Q: What does harmonic transition-state theory on rev-vdW-DF2 give for the surface reaction Si₂H₆* → SiH₃SiH₂* + H* over NiSi(111) (Ni/Si termination) at a Me-amd coverage of 1.9 per nm² (1.54 nm² cell, Me-amd: N,N'-dimethylacetamidinate) (remark: this method missed its lab check on clean surfaces' barriers; the layer rearranges into a higher form than its reference, and a lower one may exist; the search may have missed a lower arrangement of the layer; getting through the layer probably has a higher barrier)?
A: The log10 of the reverse rate constant in s⁻¹ at 300 °C, per site at unit coverages is 1.3 and the log10(sr) at 300 °C, with sr the reactive sticking coefficient without blocking by the layer is -1.4.

Task: estimate the harmonic transition-state theory on optB88-vdW//rev-vdW-DF2 result for the elementary step SiCl₄* → SiCl₃* + Cl* on the Si termination of tetragonal WSi₂(112) at 2.4 nm⁻² O precoverage (1.24 nm² cell) (remark: the same calculation in rev-vdW-DF2 missed its lab check on clean surfaces' barriers; the surface itself rearranges; the layer has a lower arrangement that the search missed; counts from the reactant's rearranged layer; the top may be too high, as its layer is in a higher form than the reactant's).
Answer: log10 of the reverse rate constant in s⁻¹ at 300 °C, per site at unit coverages -10.8